{"compound": "Ir₄GeSi", "space_group": "P-6m2", "method": "MACE-MPA-0 (machine-learned potential)", "elastic stiffness coefficient c11 [GPa]": 351.8, "elastic stiffness coefficient c12 [GPa]": 447.8, "elastic stiffness coefficient c13 [GPa]": 235.7, "elastic stiffness coefficient c33 [GPa]": 391.8, "elastic stiffness coefficient c44 [GPa]": 54.32}
{"compound": "FeCoNi", "space_group": "I4mm", "method": "r2SCAN", "remark": "doubtful: it includes the strain energy of another functional's geometry", "enthalpy of formation [eV per atom]": -0.06}
{"compound": "MgCdS₂", "space_group": "P3m1", "method": "PET-OMAD-S (machine-learned potential)", "volume [Å^3/atom]": 23.6}
{"compound": "Hg2SeTe", "space_group": "R3m", "method": "Stillinger-Weber (force field)", "volume [Å^3/atom]": 30.8}
{"compound": "InGaSSe", "space_group": "P3m1", "system": "-3% isotropic strain within the (0001) plane", "method": "PBE+D3(BJ)", "mh* (harmonic average over directions) [m_0]": 0.417, "E_strained − E_unstrained [meV/atom]": 15.77, "average in-plane stress (tensile positive) [GPa]": -3.361}
{"compound": "W₂CoNi", "space_group": "Pmmm", "method": "RPBE", "D(E) averaged from about 0.2 eV below to about 0.2 eV above EF [states/eV per atom]": 0.713, "mean Fermi velocity ⟨vF⟩ [10⁵ m/s]": 3.604}
{"compound": "2H-silver aluminate", "system": "biaxially strained by +4.5% in the (0001) plane, cell otherwise fixed", "method": "WC", "computed lowest direct bandgap [eV]": 2.388}
{"compound": "PbBi₂TiO₆", "space_group": "R32", "system": "at a pressure of 6 GPa", "method": "HSE06", "computed energy band gap [eV]": 1.66}